First-principles data

crystal, space group, system, functional, remark, cleavage energy [J/m²]
HfPt2S2Se4, "C2/m, #12", "two-dimensional crystal, 1 layer", HSE06+D3, -, 0.29
CrGe2F6, "P-1, #2", "two-dimensional crystal, 1 layer", rVV10, -, 0.26
GeI2, "P-3m1, #164", "two-dimensional crystal, 4 layers", DFT-LDA, -, 0.14
ZrSSe, "Pmn2_1, #31", "two-dimensional crystal, 2 layers", PET-OMat-S+D3(BJ) (machine-learned potential), -, 0.41
TeSe2, "C2/m, #12", "two-dimensional crystal, 1 layer", rVV10, -, 0.46
BiSbSeTe2, "R-3m, #166", "two-dimensional crystal, 2 layers", MACE-MPA-0+D3(BJ) (machine-learned potential), -, 0.47
Na2HfI6, R-3, "sheet, 1 layer", r2SCAN+D3(BJ), -, 0.18
Nb2CSe2, "R-3m, #166", "two-dimensional crystal, 3 layers", r2SCAN+rVV10, doubtful, 0.46
MgI2, "R-3m, #166", "two-dimensional crystal, 3 layers", PET-OMat-S+D3(BJ) (machine-learned potential), -, 0.22
MnS2O6F2, P-3, "sheet, 2 layers", MACE-MPA-0+D3(BJ) (machine-learned potential), -, 0.17
InSb3STe5, "Cm, #8", "two-dimensional crystal, 2 layers", HSE06+D3, -, 0.26
HfZrSnSe6, "R3, #146", "two-dimensional crystal, 2 layers", HSE06+D3, -, 0.23
Te2Se, P63mc, "sheet, 4 layers", rVV10, -, 0.53
α-ZrI2, -, "two-dimensional crystal, 2 layers", HSE06+D3, -, 0.19
CdI2, "P-3m1, #164", "two-dimensional crystal, 4 layers", rVV10, -, 0.29
SiAsS, P-1, "sheet, 4 layers", r2SCAN+D3(BJ), -, 0.29
Ga2TeS, "P6_3mc, #186", "two-dimensional crystal, 2 layers", PET-OMat-S+D3(BJ) (machine-learned potential), -, 0.31
LaHBr2, "P6_3/mmc, #194", "two-dimensional crystal, 1 layer", HSE06+D3, -, 0.16
Sb2SSeTe, "C2/m, #12", "two-dimensional crystal, 3 layers", DFT-LDA, -, 0.23
MgPb2I6, C2/m, "sheet, 1 layer", HSE06+D3, -, 0.12
AlIn2Se3, "P1, #1", "two-dimensional crystal, 1 layer", HSE06+D3, -, 0.18
brucite-type H2CoO2, -, "two-dimensional crystal, 2 layers", r2SCAN+rVV10, -, 0.72
Sn2SSe3, "P-1, #2", "two-dimensional crystal, 1 layer", PET-OMat-S+D3(BJ) (machine-learned potential), -, 0.36
GaCl, C2/m, "sheet, 2 layers", r2SCAN+D3(BJ), -, 0.19